Calculated properties

When Sn$_2$Pb$_2$S$_2$TeSe in Pm (+1.2% uniaxial strain along [100]) is calculated with r2SCAN+rVV10, the lowest optical-branch frequency at the BZ center (negative for an imaginary mode) is 26.47 cm⁻¹.

When Hf2TaSe4Te2 in P3m1 is calculated with r2SCAN+D3(BJ), the lowest optical-branch frequency at the BZ center (negative for an imaginary mode) is 17.76 cm⁻¹.

We ran optB88-vdW on La$_2$CuSi in Fm-3m and found that its lowest optical-branch frequency at the BZ center (negative for an imaginary mode) is 60.58 cm⁻¹.

We ran SOGGA on InAl3As4 in P3m1 and found that its lowest optical-branch frequency at the BZ center (negative for an imaginary mode) is 39.61 cm⁻¹.

When Li$_2$AlBS$_4$ in I-4 is calculated with PBEsol, the lowest optical-branch frequency at the BZ center (negative for an imaginary mode) is 133.2 cm⁻¹, the mean clamped-ion dielectric constant is 4.918, the n$_∞$ (orientational average) is 2.217 and the signed birefringence (n$_ε$ − n$_ω$) is 0.042.

We ran PBEsol on Co2RuSi2 in I4/mmm (+2% biaxial strain in the (001) plane) and found that its lowest optical-branch frequency at the BZ center (negative for an imaginary mode) is -28.08 cm⁻¹.

When VSnS$_2$Se$_2$ in P-3m1 is calculated with r2SCAN+D3(BJ), the lowest optical-branch frequency at the BZ center (negative for an imaginary mode) is 27.28 cm⁻¹.

When Cu$_2$InGaTe$_4$ in I-42m is calculated with PET-MAD-S 1.6 (machine-learned potential), the lowest optical-branch frequency at the BZ center (negative for an imaginary mode) is 53.11 cm⁻¹.

We ran HSE06 on HfPtNi$_2$ in P4/mmm and found that its lowest optical-branch frequency at the BZ center (negative for an imaginary mode) is 106.4 cm⁻¹.

When Zn2CdHgS3Se in Pm (-2.4% biaxial strain in the (001) plane) is calculated with PET-OMAD-S (machine-learned potential), the lowest optical-branch frequency at the BZ center (negative for an imaginary mode) is 20.22 cm⁻¹.

We ran PBEsol on Sr$_2$Ir$_2$AlSi in P4mm and found that its lowest optical-branch frequency at the BZ center (negative for an imaginary mode) is 105.6 cm⁻¹.

We ran PBEsol on ordered Si$_{0.5}$Ge$_{0.5}$ in P-6m2 and found that its lowest optical-branch frequency at the BZ center (negative for an imaginary mode) is 51.35 cm⁻¹, its Tr(κ$_L$)/3 at room temperature is 36.59 W/m-K, its lattice contribution to the thermal conductivity normal to the c axis at room temperature is 43.59 W/m-K, its lattice contribution to the c-axis thermal conductivity at room temperature is 22.61 W/m-K and its Tr(κ$_L$)/3 at room temperature with zero isotopic mass variance is 39.76 W/m-K.

We ran MACE-MPA-0 (machine-learned potential) on Lu$_2$O$_2$Te in P-3m1 and found that its lowest optical-branch frequency at the BZ center (negative for an imaginary mode) is 85.54 cm⁻¹.

When B27 titanium monosilicide (+1% biaxial strain in the (001) plane) is calculated with SevenNet-l3i5 (machine-learned potential), the lowest optical-branch frequency at the BZ center (negative for an imaginary mode) is 157.8 cm⁻¹.

When ZrCuGe in P-62m is calculated with MACE-MPA-0 (machine-learned potential), the lowest optical-branch frequency at the BZ center (negative for an imaginary mode) is 92.38 cm⁻¹.

We ran rVV10 on TlHI$_2$ in C2/c and found that its lowest optical-branch frequency at the BZ center (negative for an imaginary mode) is -38.67 cm⁻¹.

When lithium indium ditelluride (LiInTe$_2$) in P3m1 is calculated with PBEsol, the lowest optical-branch frequency at the BZ center (negative for an imaginary mode) is 44.23 cm⁻¹.

We ran PBEsol on Fr$_6$H$_2$BrCl$_3$ in Cm (-1.5% biaxial strain in the (100) plane) and found that its lowest optical-branch frequency at the BZ center (negative for an imaginary mode) is 21.19 cm⁻¹, its mean clamped-ion dielectric constant is 2.926 and its n$_∞$ (orientational average) is 1.711.

When CdInPSe in R3m is calculated with r2SCAN, the lowest optical-branch frequency at the BZ center (negative for an imaginary mode) is 43.08 cm⁻¹, the Tr(κ$_L$)/3 at room temperature is 10.78 W/m-K, the lattice contribution to the thermal conductivity normal to the c axis at room temperature is 10.86 W/m-K and the Tr(κ$_L$)/3 at room temperature with zero isotopic mass variance is 10.98 W/m-K.

We ran MACE-MPA-0 (machine-learned potential) on Sn$_2$Pb$_3$Se$_2$Te$_3$ in R3m (-1.6% uniaxial strain along [1-100]) and found that its lowest optical-branch frequency at the BZ center (negative for an imaginary mode) is 26.32 cm⁻¹.

We ran LDA on AlSnTe3 in P-31m (-1% biaxial strain in the (0001) plane) and found that its lowest optical-branch frequency at the BZ center (negative for an imaginary mode) is 29.68 cm⁻¹.

We ran SevenNet-l3i5 (machine-learned potential) on Nb2MoCo in P4/mmm (+3.6% uniaxial strain along [001], other dimensions held) and found that its lowest optical-branch frequency at the BZ center (negative for an imaginary mode) is -59.79 cm⁻¹.

When MgHg3SSe2Te in Cm (+2.4% biaxial strain in the (100) plane) is calculated with SevenNet-l3i5+D3(BJ) (machine-learned potential), the lowest optical-branch frequency at the BZ center (negative for an imaginary mode) is 16.92 cm⁻¹.

When Sb$_4$O$_4$TeS in Cmmm is calculated with HSE06, the lowest optical-branch frequency at the BZ center (negative for an imaginary mode) is -135.7 cm⁻¹.

We ran HSE06 on TaMoIr$_2$ in I-4m2 and found that its lowest optical-branch frequency at the BZ center (negative for an imaginary mode) is 107.1 cm⁻¹.

We ran SevenNet-l3i5 (machine-learned potential) on KIBr2 in R-3m and found that its lowest optical-branch frequency at the BZ center (negative for an imaginary mode) is 45.71 cm⁻¹.

We ran HSE06 on Co$_2$Ga$_2$Ge in P-3m1 and found that its lowest optical-branch frequency at the BZ center (negative for an imaginary mode) is 148.3 cm⁻¹.

We ran PBEsol on Ba$_2$H$_2$O$_2$ClBr in P3m1 and found that its lowest optical-branch frequency at the BZ center (negative for an imaginary mode) is 22.53 cm⁻¹, its mean clamped-ion dielectric constant is 2.999, its n$_∞$ (orientational average) is 1.732 and its signed birefringence (n$_ε$ − n$_ω$) is -0.014.

When LuScSe2 in R-3m is calculated with PBEsol, the lowest optical-branch frequency at the BZ center (negative for an imaginary mode) is 66.57 cm⁻¹.

We ran r2SCAN on Ti$_4$Co$_3$Cu in Pmmm (remark: doubtful) and found that its lowest optical-branch frequency at the BZ center (negative for an imaginary mode) is 61.66 cm⁻¹.

We ran HSE06 on NiCu$_2$ in I4/mmm (-2.4% uniaxial strain along [110], other dimensions held) and found that its lowest optical-branch frequency at the BZ center (negative for an imaginary mode) is 148.6 cm⁻¹.

We ran PBEsol on Ba$_2$Sr$_2$Ti$_2$Te$_7$Se in P1 (at 4 GPa) and found that its lowest optical-branch frequency at the BZ center (negative for an imaginary mode) is 29.54 cm⁻¹.